First-principles data

Within GGA-PBEsol, orthorhombic B2BrCo4La3Si2 [Amm2] is found to have a bulk modulus of 89 GPa.

Within r²SCAN+rVV10, K2ZnTe2 [P42/mcm] is found to have a bulk modulus of 20 GPa.

Within r²SCAN+rVV10, Hf4Ge2Si4SbTe [Amm2] is found to have a bulk modulus of 116 GPa.

Within r²SCAN, rhombohedral NiPt [R-3m] is found to have a bulk modulus of 222 GPa.

Within r²SCAN, YHfSb [P4/nmm] is found to have a bulk modulus of 91 GPa.

orthorhombic CoIr2Mg2Ni [Cmcm] was studied in r²SCAN, where its bulk modulus equals 167 GPa.

Within r²SCAN+U, triclinic CuLi15Ni4O32P8 [P1] is found to have a bulk modulus of 62 GPa.

rhombohedral CdMg6O7 [R-3m] was studied in r²SCAN, where its bulk modulus equals 162 GPa.

Ni3Si [P63/mmc] was studied in r²SCAN, where its bulk modulus equals 240 GPa.

rhombohedral Ho3Pt2 [R-3] was studied in r²SCAN, where its bulk modulus equals 81 GPa.

trigonal CoMnSb2 [P-3m1] was studied in r²SCAN, where its bulk modulus equals 88 GPa.

Within r²SCAN+rVV10, Cs2Hf8NiBe7HgTe8 [P1] is found to have a bulk modulus of 46 GPa.

monoclinic Ir3Pd13Sb16 [P2/m] was studied in r²SCAN, where its bulk modulus equals 123 GPa.

triclinic BeIn12MnSb24Sn6Zn4 [P1] was studied in r²SCAN+rVV10, where its bulk modulus equals 48 GPa.

Within r²SCAN+rVV10, monoclinic F2O4SSn [P2_1/c] is found to have a bulk modulus of 51 GPa.

monoclinic O6PbTi2 [C2/m] was studied in r²SCAN+U, where its bulk modulus equals 159 GPa.